crystal  space group  case  functional  result
Mn-Fe-Ga compound MnFe4Ga  P3m1, No. 156  -  r2SCAN meta-GGA  magnetic moment per atom 2.07 μB/atom
Ca7SnN6 (calcium tin nitride)  Ibam, No. 72  Os_Sn  the study of a defect (r2SCAN, against HSE06's band edges, with one trapped carrier's self-interaction removed)  ΔHf of the defect at EF = E_VBM + Eg/2 in its most favorable growth limit -0.32 eV
Mg8Hg3GeS12  P1, No. 1  -  r2SCANh  computed direct band gap 2.15 eV; computed band gap including spin-orbit coupling 1.82 eV; crystal density 3.67 g/cm³; energy relative to the most stable decomposition products 93 meV atom⁻¹
Hf7NbN8 (hafnium niobium nitride)  Fm-3m, No. 225  -  r2SCAN meta-GGA  magnetic moment per atom 0.00 μB/atom